We ran r2SCAN on monoclinic Pb3HfO8 (space group P2/c, monoclinic) and found that its hole self-trapping energy is 0.46 eV and its depth of the self-trapped hole's level is 1.15 eV.

When weberite-type La3TaO7 is calculated with r2SCAN+rVV10, the volume is 15.1 Å³/atom.